Calculated properties

Task: estimate the PBEsol result for Ba₂RuTaO₆ [Fm3̄m].
Answer: net magnetic moment 0.10 μB per atom

Q: What does rVV10 give for SnBiBr [P3m1]?
A: The elastic constant C13 is 20.33 GPa, the elastic constant C33 is 57.85 GPa, the elastic constant C44 is 4.35 GPa and the Poisson's ratio (Hill average) is 0.432.

Task: estimate the r²SCAN result for Ge5Si3 [Pmm2] (-0.75% uniaxial strain along [100]).
Answer: lattice constant a 3.915 Å, lattice constant b 7.894 Å, lattice constant c 5.580 Å, density 4.308 g/cm³, mean distance to the nearest neighbour 2.402 Å and shortest distance from Ge to its first shell of neighbours 2.396 Å

Task: estimate the PBEsol result for Mg₂SnO₄ [P3̄m1].
Answer: formation energy -2.14 eV per atom